Simulation summary

| compound | space group | method | bulk modulus [GPa] |
|---|---|---|---|
| orthorhombic Co$_{5}$Sc$_{2}$B$_{4}$ | No. 69 | DFT (r2SCAN) | 213 |
| tetragonal PtIr$_{2}$Ti | No. 123 | DFT (r2SCAN) | 304 |
| MgW2Ir3 | P4/mmm | DFT (r2SCAN) | 248 |
| LaRhN | P42/mmc | DFT (r2SCAN) | 142 |
| tetragonal CoYC | No. 131 | DFT (r2SCAN) | 136 |
| hexagonal YCaNaH$_{6}$ | No. 174 | DFT (r2SCAN) | 49 |
| monoclinic ZnAuNi | No. 8 | DFT (r2SCAN) | 158 |
| orthorhombic In$_{3}$Pd$_{2}$Mg | No. 63 | DFT (r2SCAN) | 72 |
| SmCr2B6 | Immm, No. 71 | DFT (r2SCAN) | 205 |
| tetragonal Ir$_{2}$VTaCa | No. 119 | DFT (r2SCAN) | 161 |
| C7H4FeN3O2S2 | P-1 | r2SCAN+rVV10 | 13 |
| SmNiGe3 | Cmmm | DFT (r2SCAN) | 105 |
| orthorhombic RhSbS | No. 29 | DFT (r2SCAN) | 132 |
| orthorhombic ScY$_{3}$Ge$_{2}$C | No. 71 | DFT (r2SCAN) | 86 |
| Y2RhIrSi2 | Pmc21 | DFT (r2SCAN) | 141 |
| hexagonal Ga$_{3}$FeY$_{3}$Ge$_{2}$ | No. 189 | DFT (r2SCAN) | 86 |
| CaMg2Se3 | Immm | DFT (r2SCAN) | 60 |
| monoclinic CoO$_{2}$F$_{2}$ | No. 13 | r2SCAN+U+rVV10 | 25 |
| rhombohedral Au$_{4}$CuMg$_{2}$Sr | No. 166 | DFT (r2SCAN) | 68 |
| Y6CuAl5 | Cmmm | DFT (r2SCAN) | 67 |
| rhombohedral Mn$_{3}$CrTa$_{2}$ | No. 166 | DFT (r2SCAN) | 162 |
| CuZr2Te4 | Fd-3m | r2SCAN+rVV10 | 66 |
| orthorhombic AlCo$_{2}$LaC | No. 63 | DFT (r2SCAN) | 93 |
| tetragonal AgSrF$_{4}$ | No. 140 | DFT (r2SCAN) | 67 |